Crystal; Symmetry; System; Theory; Remark; Result
orthorhombic LaScO3; Pnma; Zr on Sc's site; r2SCAN with HSE06 band edges; further charges may be stable; "trap level Et − Ev (+1/0) 5.17 eV; trap depth Ec − Et (+1/0) 0.67 eV"
CdZn3Se4; P-4m2; Cd vacancy; r2SCAN+rVV10 with HSE06 band edges; -; zero-phonon line for electron capture in charge state -1 1.20 eV
Nb₂Pd₃Se₈ (niobium palladium selenide); Pbam; antisite Pd on the Nb sublattice; r2SCAN with HSE06 band edges; -; free-to-bound emission linewidth at 300 K (hole capture in charge state -1) 0.16 eV
YbPdPb; P-62m; (10-10) surface, ending in half a plane of YbPdPb over Pb; r2SCAN; -; "vertical relaxation of surface palladium (negative towards the centre of the slab) -0.30 Å; vertical relaxation of surface lead (negative towards the centre of the slab) 0.15 Å; vertical relaxation of surface ytterbium (negative towards the centre of the slab) -0.36 Å"
Ba2WO3F4; Cc; (010) surface, ending in BaO over F, from the bulk band edges; HSE06; -; valence band maximum below the vacuum level 8.61 eV
Ba2TmNbO6; Fm-3m; Tm vacancy, in the growth that favours it most; r2SCAN with HSE06 band edges; -; "defect formation energy of the 0 charge state for EF at the valence band edge 4.03 eV; defect formation energy of the -1 charge state for EF at the valence band edge 6.02 eV; defect formation energy of the -3 charge state for EF at the valence band edge 7.68 eV"
CuAl₃As₂Se₂; P4̄m2; missing Se atom, in the growth that favours it most; r2SCAN with HSE06 band edges; -; formation energy with the Fermi level at midgap 2.53 eV
zinc-blende SiGe; F-43m; P on Ge's site next to P on Si's site, an ordered alloy; HSE06; "P_Ge–P_Si(+2) can rearrange into a lower defect; P_Ge–P_Si can rearrange into a lower defect; P_Si(+1) can rearrange into a lower defect"; binding energy Eb (positive = bound) for (P_{Ge}-P_{Si}) (q = +2) from P_{Ge} (q = +1) + P_{Si} (q = +1) -0.80 eV
Si; -; complex of a C interstitial defect and Ga at a substitutional site; HSE06; -; "trap level Et − Ev (0/-1) 0.77 eV; trap depth Ec − Et (0/-1) 0.38 eV"
Mg₂Ni₃O₈ (magnesium nickel oxide); C2/m; (100)-oriented surface, top layer Mg, then 4 O, from the bulk band edges; r2SCAN+U; -; EA 7.69 eV
BeAs₂ (beryllium arsenide); C2/c; Ge atom occupying an As lattice site, site 8f at 0.24 0.31 0.25, in the growth that favours it most; r2SCAN with HSE06 band edges; -; formation energy with the Fermi level at midgap 0.75 eV
Sc4Ir7Si6; Im-3m; (100) surface, ending in Si over Ir5Si4; r2SCAN; -; WF 5.00 eV
ordered HgTe₀.₂₅S₀.₇₅(010) surface; Pmn2₁; top layer Hg, then Te; r2SCAN+rVV10; -; average surface stress (fxx + fyy)/2 (positive in tension) 0.5 N/m
FeAl₂F₉ (iron aluminum fluoride); P3̄m1; (011̄1)-oriented surface, top layer a half layer of F, then FeAl₂F₆, from the bulk band edges; r2SCAN+U; -; EA 7.07 eV
Dy₃CuGeSe₇; P6₃; missing Ge atom; r2SCAN with HSE06 band edges; further charges may be stable; "number of unpaired electrons (q = +2) 0.00; number of unpaired electrons (q = +1) 1; number of unpaired electrons (q = -2) 0.00; number of unpaired electrons (q = -4) 0.00"
Na2Ge3P3; C2/m; O on P's site, site 4i at 0.25 0 0.8, in the growth that favours it most; r2SCAN with HSE06 band edges; -; formation energy with the Fermi level at midgap 2.49 eV